DFT results

With r²SCAN, we obtain for an O atom (bonded to 2 In and 1 Ga; 3.07 Å from the defect) at interstitial H (charge -1; as a hydroxyl; nearest metals In at 2.4 Å, Ga at 2.4 Å, Ga at 2.5 Å, Ga at 2.8 Å and Ga at 3.1 Å) in amorphous In-Ga-O with In:Ga = 1:1 (remark: not checked against measurements; a learned potential made the glass; it may ionize in a larger cell; metals trap two of the electrons, and in HSE06 such forms are almost never as stable as charge +1; without the cell's charged background, about 0.2 eV higher per unit of positive charge; with the core hole its sign may differ) an O 1s binding energy shift without final-state effects, relative to the O average in the defect-free film of 0.22 eV and an initial-state contribution to the O 1s binding energy shift, referenced to the same atom with no defect present of 0.40 eV.
Calculations on an O atom (bonded to 4 In; 3.51 Å from the defect) at an O vacancy holding two H (charge +2; as one H on metal and a hydroxyl; the missing O was bonded to 3 In; nearest metals In at 2.2 Å, In at 2.3 Å, In at 2.4 Å, In at 3.2 Å and In at 3.2 Å) in In₂O₃ with an amorphous structure with r²SCAN (remark: not checked against measurements; a learned potential made the glass; without the cell's charged background, about 0.2 eV higher per unit of positive charge; with the core hole its sign may differ) yield an O 1s binding energy shift without final-state effects, relative to the O average in the defect-free film of 0.31 eV and an initial-state contribution to the O 1s binding energy shift, referenced to the same atom with no defect present of 0.18 eV.
With r²SCAN, we obtain for an O atom (bonded to 3 In; to 4 In without the defect; 2.34 Å from the defect) at an O vacancy holding one H (charge -1; as H on metal; the missing O was bonded to 2 In, 1 Ga and 1 Zn; nearest metals Zn at 1.8 Å, Ga at 2.0 Å, In at 2.2 Å, In at 2.6 Å and In at 3.3 Å) in amorphous InGaZnO_x (In/Ga/Zn molar ratio 3/2/1) (remark: not checked against measurements; a learned potential made the glass; it may ionize in a larger cell; metals trap two of the electrons, and in HSE06 such forms are almost never as stable as charge +1; includes a lasting rearrangement of the glass; without the cell's charged background, about 0.2 eV higher per unit of positive charge; with the core hole its sign may differ) an O 1s binding energy shift without final-state effects, relative to the O average in the defect-free film of 0.15 eV and an initial-state contribution to the O 1s binding energy shift, referenced to the same atom with no defect present of 0.39 eV.
With r²SCAN, we obtain for an O atom (bonded to 1 In and 3 Zn; 3.93 Å from the defect) at an O vacancy (charge +2; the missing O was bonded to 4 In; nearest metals In at 2.0 Å, In at 2.5 Å, In at 2.9 Å, In at 3.0 Å and Zn at 3.2 Å) in amorphous In-Zn-O with In:Zn = 5:1 (remark: not checked against measurements; a learned potential made the glass; includes a lasting rearrangement of the glass; without the cell's charged background, about 0.2 eV higher per unit of positive charge; with the core hole its sign may differ) an O 1s binding energy shift without final-state effects, relative to the O average in the defect-free film of -0.21 eV and an initial-state contribution to the O 1s binding energy shift, referenced to the same atom with no defect present of -0.30 eV.
With r²SCAN, we obtain for an O atom (bonded to 1 In and 3 Zn; 3.33 Å from the defect) at two interstitial H from a split H2 (charge 0; as one H on metal and a hydroxyl; the metals nearest to either H are Zn at 1.6 Å, Zn at 2.4 Å, Zn at 2.5 Å, In at 2.6 Å and In at 2.7 Å) in amorphous In-Zn-O with In:Zn = 1:5 (remark: not checked against measurements; a learned potential made the glass; includes a lasting rearrangement of the glass; with the core hole its sign may differ) an O 1s binding energy shift without final-state effects, relative to the O average in the defect-free film of 0.27 eV and an initial-state contribution to the O 1s binding energy shift, referenced to the same atom with no defect present of 0.03 eV.
Calculations on an O atom (bonded to 2 In and 1 Ga; 2.96 Å from the defect) at interstitial H (charge +1; as a hydroxyl; nearest metals Zn at 2.4 Å, Ga at 2.5 Å, In at 2.6 Å, In at 2.8 Å and In at 2.9 Å) in amorphous InGaZnO_x (In/Ga/Zn molar ratio 4/1/1) with r²SCAN (remark: not checked against measurements; a learned potential made the glass; without the cell's charged background, about 0.2 eV higher per unit of positive charge; with the core hole its sign may differ) yield an O 1s binding energy shift without final-state effects, relative to the O average in the defect-free film of 0.56 eV and an initial-state contribution to the O 1s binding energy shift, referenced to the same atom with no defect present of 0.21 eV.
Calculations on an O atom (bonded to 3 In and 1 Zn; 3.00 Å from the defect) at interstitial H (charge +1; as a hydroxyl; nearest metals Ga at 2.6 Å, Zn at 2.6 Å, In at 2.7 Å, In at 2.7 Å and In at 2.7 Å) in amorphous InGaZnO_x (In/Ga/Zn molar ratio 2/3/1) with r²SCAN (remark: not checked against measurements; a learned potential made the glass; the structure isn't a minimum in HSE06; includes a lasting rearrangement of the glass; without the cell's charged background, about 0.2 eV higher per unit of positive charge; with the core hole its sign may differ) yield an O 1s binding energy shift without final-state effects, relative to the O average in the defect-free film of 0.21 eV and an initial-state contribution to the O 1s binding energy shift, referenced to the same atom with no defect present of -0.05 eV.
Calculations on an O atom (bonded to 2 Ga and 1 Zn; 1.56 Å from the defect) at interstitial H (charge -1; as a hydroxyl; nearest metals Ga at 2.3 Å, Zn at 2.4 Å, Ga at 2.5 Å, Ga at 2.5 Å and Zn at 2.7 Å) in amorphous Ga-Zn-O with Ga:Zn = 2:1 with r²SCAN (remark: not checked against measurements; a learned potential made the glass; metals trap two of the electrons; includes a lasting rearrangement of the glass; without the cell's charged background, about 0.2 eV higher per unit of positive charge; with the core hole its sign may differ) yield an O 1s binding energy shift without final-state effects, relative to the O average in the defect-free film of 0.15 eV and an initial-state contribution to the O 1s binding energy shift, referenced to the same atom with no defect present of 0.40 eV.
With r²SCAN, we obtain for an O atom (neighbours Ga at 1.85 Å (which has 3 O), Zn at 1.93 Å (5 O), In at 2.07 Å (5 O); 2.33 Å from the defect) at an O vacancy (charge 0; the missing O was bonded to 1 In and 2 Ga; nearest metals Ga at 1.1 Å, Ga at 1.7 Å, In at 2.6 Å, In at 3.0 Å and Zn at 3.3 Å) in amorphous InGaZnO_x (In/Ga/Zn molar ratio 2/1/1) (remark: not checked against measurements; a learned potential made the glass; with the core hole its sign may differ) an O 1s binding energy shift without final-state effects, relative to the O average in the defect-free film of -0.06 eV and an initial-state contribution to the O 1s binding energy shift, referenced to the same atom with no defect present of 0.39 eV.
Calculations on an O atom (bonded to 2 Ga and 1 Zn; 3.91 Å from the defect) at interstitial H (charge -1; as H on metal; nearest metals Zn at 1.7 Å, Ga at 1.7 Å, Zn at 2.8 Å, Ga at 3.1 Å and Ga at 3.1 Å) in amorphous Ga-Zn oxide (Ga:Zn = 5:1) with r²SCAN (remark: not checked against measurements; a learned potential made the glass; usually not the lowest form at this charge; without the cell's charged background, about 0.2 eV higher per unit of positive charge; with the core hole its sign may differ) yield an O 1s binding energy shift without final-state effects, relative to the O average in the defect-free film of -0.04 eV and an initial-state contribution to the O 1s binding energy shift, referenced to the same atom with no defect present of 0.01 eV.
With r²SCAN, we obtain for an O atom (bonded to 4 Zn; 3.47 Å from the defect) at interstitial H (charge -1; as a hydroxyl; nearest metals Zn at 2.3 Å, Zn at 2.3 Å, Zn at 2.4 Å, Zn at 2.4 Å and Zn at 2.5 Å) in amorphous Ga-Zn-O with Ga:Zn = 1:5 (remark: not checked against measurements; a learned potential made the glass; it may ionize in a larger cell; metals trap two of the electrons, and in HSE06 such forms are almost never as stable as charge +1; includes a lasting rearrangement of the glass; without the cell's charged background, about 0.2 eV higher per unit of positive charge; with the core hole its sign may differ) an O 1s binding energy shift without final-state effects, relative to the O average in the defect-free film of 0.00 eV and an initial-state contribution to the O 1s binding energy shift, referenced to the same atom with no defect present of -0.38 eV.
Calculations on an O atom (of a hydroxyl; neighbours Zn at 1.91 Å (which has 4 O), Zn at 1.96 Å (4 O); H at 0.984 Å; 0.98 Å from the defect) at interstitial H (charge +1; as a hydroxyl; nearest metals Zn at 2.3 Å, Zn at 2.4 Å, Ga at 2.5 Å, Zn at 2.8 Å and Zn at 3.0 Å) in amorphous Ga-Zn oxide (Ga:Zn = 1:2) with r²SCAN (remark: not checked against measurements; a learned potential made the glass; without the cell's charged background, about 0.2 eV higher per unit of positive charge; with the core hole its sign may differ) yield an O 1s binding energy shift without final-state effects, relative to the O average in the defect-free film of -0.12 eV and an initial-state contribution to the O 1s binding energy shift, referenced to the same atom with no defect present of 0.38 eV.
Calculations on an O atom (bonded to 4 Zn; 3.05 Å from the defect) at an O vacancy (charge 0; the missing O was bonded to 1 In and 3 Zn; nearest metals Zn at 1.6 Å, Zn at 1.8 Å, Zn at 1.8 Å, In at 2.6 Å and Zn at 3.1 Å) in amorphous In-Zn-O with In:Zn = 1:3 with r²SCAN (remark: not checked against measurements; a learned potential made the glass; with the core hole its sign may differ) yield an O 1s binding energy shift without final-state effects, relative to the O average in the defect-free film of -0.20 eV and an initial-state contribution to the O 1s binding energy shift, referenced to the same atom with no defect present of 0.00 eV.
Calculations on an O atom (bonded to 1 Ga and 2 Zn; 3.64 Å from the defect) at an O vacancy holding two H (charge 0; as one H on metal and a hydroxyl; the missing O was bonded to 2 In and 1 Ga; nearest metals Ga at 1.9 Å, In at 2.3 Å, In at 2.5 Å, Zn at 3.2 Å and Zn at 3.8 Å) in amorphous InGaZnO_x (In/Ga/Zn molar ratio 5/1/6) with r²SCAN (remark: not checked against measurements; a learned potential made the glass; it may ionize in a larger cell; with the core hole its sign may differ) yield an O 1s binding energy shift without final-state effects, relative to the O average in the defect-free film of -0.46 eV and an initial-state contribution to the O 1s binding energy shift, referenced to the same atom with no defect present of 0.18 eV.
With r²SCAN, we obtain for an O atom (bonded to 3 In and 2 Zn; to 3 In and 1 Zn without the defect; 3.06 Å from the defect) at interstitial H (charge -1; as a hydroxyl; nearest metals Ga at 2.4 Å, In at 2.6 Å, In at 2.7 Å, In at 2.7 Å and In at 3.2 Å) in amorphous InGaZnO_x (In/Ga/Zn molar ratio 10/1/1) (remark: not checked against measurements; a learned potential made the glass; metals trap two of the electrons, and in HSE06 such forms are almost never as stable as charge +1; includes a lasting rearrangement of the glass; without the cell's charged background, about 0.2 eV higher per unit of positive charge; with the core hole its sign may differ) an O 1s binding energy shift without final-state effects, relative to the O average in the defect-free film of 0.55 eV and an initial-state contribution to the O 1s binding energy shift, referenced to the same atom with no defect present of 0.04 eV.
Calculations on an O atom (bonded to 2 In and 1 Ga; 3.88 Å from the defect) at an O vacancy holding two H (charge +2; as one H on metal and a hydroxyl; the missing O was bonded to 1 In and 2 Ga; nearest metals Ga at 1.8 Å, Ga at 2.0 Å, In at 2.6 Å, In at 3.3 Å and In at 3.3 Å) in amorphous In-Ga-O with In:Ga = 2:1 with r²SCAN (remark: not checked against measurements; a learned potential made the glass; includes a lasting rearrangement of the glass; without the cell's charged background, about 0.2 eV higher per unit of positive charge; with the core hole its sign may differ) yield an O 1s binding energy shift without final-state effects, relative to the O average in the defect-free film of 0.34 eV and an initial-state contribution to the O 1s binding energy shift, referenced to the same atom with no defect present of 0.02 eV.